DFT results

formula	space group	method	remark	result
Pt₉ZrY₂	P4/mmm	r2SCAN	-	volume per atom 16.9 Å³ per atom
Co₅Cr₂V	I4/mmm	r2SCAN	-	net magnetic moment μ 0.00 μB per atom
Al₅AgTe₈	F4̄3m	HSE06	-	calculated E_g (direct) 0.81 eV; calculated band gap including spin-orbit coupling 0.54 eV; calculated SOC-corrected minimum direct gap 0.60 eV
PrCeBr₅	P2₁/m	r2SCAN+rVV10 shifted to the HSE06 gap	4f levels left out	calculated energy difference ΔE (absorption onset minus band gap) 0.56 eV; optical absorption edge at 10 μm⁻¹ (direct transitions only) 1.39 eV; α_dir(589 nm) 17 per μm; photovoltaic efficiency limit of a 0.5 μm film from direct optical transitions 14.9 %
Ba3Fe2HfO8	P-3m1	r2SCAN+U	-	site-averaged Fe spin moment (incl. induced contributions) 5 μB
NpAgKTe₃	Cmcm	r2SCAN+rVV10	-	volume per atom 32.4 Å³ per atom
TlCs₂TeSe	P2₁/m	r2SCAN+rVV10	-	principal component of the electric field gradient at the thallium site -29.5 ×10²¹ V/m²; η of the EFG at Tl 0.60; principal component of the electric field gradient at the tellurium site 42.8 ×10²¹ V/m²; η of the EFG at Te 0.59; principal component of the electric field gradient at the selenium site 26.1 ×10²¹ V/m²; η of the EFG at Se 0.11
CoSr₃ON₂	P4/mmm	r2SCAN	-	electron mass m* in the basal (ab) plane 3.8 m₀
Rh₃Sc₃GeAs₂	P6̄2m	r2SCAN	-	PDOS(E_F) of scandium 3d orbitals per eV per atom of Sc 0.60; PDOS(E_F) of rhodium 4d orbitals per eV per atom of Rh 0.72; PDOS(E_F) of germanium 4s orbitals per eV per atom of Ge 0.027; PDOS(E_F) of germanium 4p orbitals per eV per atom of Ge 0.32; PDOS(E_F) of arsenic 4s orbitals per eV per atom of As 0.026; PDOS(E_F) of arsenic 4p orbitals per eV per atom of As 0.15
La2Rh3Sn5	Ibam	r2SCAN	-	average La Bader charge 1.51 e; average Rh Bader charge -1.00 e; average Sn Bader charge 0.00 e
Sn₆Co₆Y	Immm	r2SCAN	-	PDOS(E_F) of yttrium 4d orbitals per eV per atom of Y 0.42; PDOS(E_F) of cobalt 3d orbitals per eV per atom of Co 0.80; PDOS(E_F) of tin 5s orbitals per eV per atom of Sn 0.037; PDOS(E_F) of tin 5p orbitals per eV per atom of Sn 0.16
Ti₂Ac₂O₅S₂	I4/mmm	r2SCAN	-	electron band mass 0.96 m₀